Calculated properties

TaMoB (P4/mbm) was studied in DFT (r2SCAN), where its density equals 12.37 g/cc, its decomposition energy (negative if stable) equals 145 meV per atom, its cohesive energy E_c equals 7.09 eV per atom and its total density of states (TDOS) at E_F equals 0.36 per eV per atom.

Within r²SCAN+rVV10, orthorhombic Zn4CdTe4S (Imm2, No. 44) is found to have a density of 5.56 g/cc, a decomposition energy (negative if stable) of 28 meV per atom and a cohesive energy E_c of 2.71 eV per atom.

cubic Ni16Mn15Ti (Fm-3m, No. 225) was studied in DFT (r2SCAN), where its density equals 7.51 g/cc, its decomposition energy (negative if stable) equals 10 meV per atom, its cohesive energy E_c equals 4.28 eV per atom and its total density of states (TDOS) at E_F equals 0.59 per eV per atom.

tetragonal Ni2ZrB2 (I4/mmm, No. 139) was studied in DFT (r2SCAN), where its density equals 7.43 g/cc, its decomposition energy (negative if stable) equals 28 meV per atom, its cohesive energy E_c equals 6.12 eV per atom and its total density of states (TDOS) at E_F equals 0.55 per eV per atom.

Within r²SCAN+D4, Y2C electride is found to have a density of 4.57 g/cc, a decomposition energy (negative if stable) of -63 meV per atom and a total density of states (TDOS) at E_F of 0.41 per eV per atom.

BaFeIrAs2 (I-4m2) was studied in DFT (r2SCAN), where its density equals 8.34 g/cc, its decomposition energy (negative if stable) equals 62 meV per atom, its cohesive energy E_c equals 4.59 eV per atom and its total density of states (TDOS) at E_F equals 0.65 per eV per atom.

Within r²SCAN+rVV10, Cs2Bi4Se7 (P21/m) is found to have a density of 6.39 g/cc, a decomposition energy (negative if stable) of -4 meV per atom and a cohesive energy E_c of 3.12 eV per atom.

Within r²SCAN+U, BiTiNbO6 (Pna21) is found to have a density of 6.66 g/cc and a decomposition energy (negative if stable) of 12 meV per atom.

Within r²SCAN+rVV10, tetragonal Sn4LiSe5 (I4/m, No. 87) is found to have a density of 5.82 g/cc, a decomposition energy (negative if stable) of 30 meV per atom, a cohesive energy E_c of 3.49 eV per atom and a total density of states (TDOS) at E_F of 0.32 per eV per atom.

Within DFT (r2SCAN), MnGaAl3 (Imma) is found to have a density of 4.33 g/cc, a decomposition energy (negative if stable) of 99 meV per atom, a cohesive energy E_c of 3.45 eV per atom and a total density of states (TDOS) at E_F of 0.30 per eV per atom.

ScW2 (Fd-3m) was studied in DFT (r2SCAN), where its density equals 12.42 g/cc, its decomposition energy (negative if stable) equals 86 meV per atom, its cohesive energy E_c equals 6.57 eV per atom and its total density of states (TDOS) at E_F equals 1.03 per eV per atom.

AgBi3Te5 (P3m1) was studied in r²SCAN+rVV10, where its density equals 7.85 g/cc, its decomposition energy (negative if stable) equals 19 meV per atom and its cohesive energy E_c equals 2.81 eV per atom.

Within DFT (r2SCAN), cubic AlMn4V3 (Im-3m, No. 229) is found to have a density of 6.14 g/cc, a decomposition energy (negative if stable) of -11 meV per atom, a cohesive energy E_c of 4.12 eV per atom and a total density of states (TDOS) at E_F of 0.35 per eV per atom.

Within r²SCAN+rVV10, monoclinic Mg2Cs2Te3 (C2/m, No. 12) is found to have a density of 4.13 g/cc, a decomposition energy (negative if stable) of 38 meV per atom and a cohesive energy E_c of 3.02 eV per atom.

Within optB86b-vdW, trigonal Se11F72Te (P-3, No. 147) is found to have a density of 3.34 g/cc and a decomposition energy (negative if stable) of 1 meV per atom.

Within DFT (r2SCAN), cubic Al6Sr4O12Se (I-43m, No. 217) is found to have a density of 3.21 g/cc, a decomposition energy (negative if stable) of 2 meV per atom and a cohesive energy E_c of 6.08 eV per atom.

KSbO2 (C2/c) was studied in DFT (r2SCAN), where its density equals 4.27 g/cc, its decomposition energy (negative if stable) equals -38 meV per atom and its cohesive energy E_c equals 3.90 eV per atom.

monoclinic TiGeSi (C2/c, No. 15) was studied in DFT (LDA), where its density equals 5.75 g/cc, its decomposition energy (negative if stable) equals 24 meV per atom and its total density of states (TDOS) at E_F equals 0.37 per eV per atom.

K5La4Si4O16F (I-4) was studied in DFT (r2SCAN), where its density equals 4.36 g/cc, its decomposition energy (negative if stable) equals -13 meV per atom and its cohesive energy E_c equals 6.02 eV per atom.

tetragonal CuLiO (I4/mmm, No. 139) was studied in DFT (r2SCAN), where its density equals 4.26 g/cc and its cohesive energy E_c equals 4.07 eV per atom.

orthorhombic V2BN (Cmcm, No. 63) was studied in DFT (r2SCAN), where its density equals 5.98 g/cc, its decomposition energy (negative if stable) equals 41 meV per atom, its cohesive energy E_c equals 6.18 eV per atom and its total density of states (TDOS) at E_F equals 0.43 per eV per atom.

trigonal Ga6Cu3Co (P3m1, No. 156) was studied in revTPSS, where its density equals 7.82 g/cc and its total density of states (TDOS) at E_F equals 0.25 per eV per atom.

In experiments on CaTm2Se4 (rhombohedral), the density is 5.99 g/cm³ (X-ray). CaTm2Se4 (P2/m) was studied in hybrid DFT (HSE06), where its density equals 5.95 g/cc and its decomposition energy (negative if stable) equals 8 meV per atom.

Within DFT (r2SCAN), orthorhombic NiMnAs (Pnma, No. 62) is found to have a density of 7.53 g/cc, a decomposition energy (negative if stable) of 17 meV per atom, a cohesive energy E_c of 3.98 eV per atom and a total density of states (TDOS) at E_F of 0.24 per eV per atom.

rhombohedral Bi2Ra3O8 (R-3m, No. 166) was studied in DFT (r2SCAN), where its density equals 7.97 g/cc, its decomposition energy (negative if stable) equals 86 meV per atom and its cohesive energy E_c equals 4.30 eV per atom.

Experiment gives MgCaSi2O6 (C2/c) a density of 3.27 g/cm³ (diopside, 298 K, natural). MgCaSi2O6 diopside was studied in r²SCAN+U, where its density equals 3.27 g/cc and its decomposition energy (negative if stable) equals -16 meV per atom.

Within r²SCAN+rVV10, SrSiTeO6 (P312) is found to have a density of 4.93 g/cc, a decomposition energy (negative if stable) of -6 meV per atom and a cohesive energy E_c of 5.28 eV per atom.

Within r²SCAN+rVV10, monoclinic AlAgTeS (Cc, No. 9) is found to have a density of 4.85 g/cc, a decomposition energy (negative if stable) of 61 meV per atom and a cohesive energy E_c of 3.74 eV per atom.

Measurements on SnAu2BaS4 (C2221) find a density of 6.418 g/cm³ (X-ray density). Within DFT (r2SCAN), orthorhombic SnAu2BaS4 (C222_1, No. 20) is found to have a density of 6.19 g/cc, a decomposition energy (negative if stable) of -26 meV per atom and a cohesive energy E_c of 3.90 eV per atom.

hexagonal Al5Mg (P6/mmm, No. 191) was studied in r²SCAN+rVV10, where its density equals 2.39 g/cc, its decomposition energy (negative if stable) equals 141 meV per atom, its cohesive energy E_c equals 3.29 eV per atom and its total density of states (TDOS) at E_F equals 0.40 per eV per atom.

Within DFT (r2SCAN), Li2GeS3 (Cmc21) is found to have a density of 2.47 g/cc, a decomposition energy (negative if stable) of -20 meV per atom and a cohesive energy E_c of 3.68 eV per atom.

Within DFT (r2SCAN), tetragonal MgY2Ge2 (P4/mbm, No. 127) is found to have a density of 5.16 g/cc, a decomposition energy (negative if stable) of -26 meV per atom, a cohesive energy E_c of 4.42 eV per atom and a total density of states (TDOS) at E_F of 0.25 per eV per atom.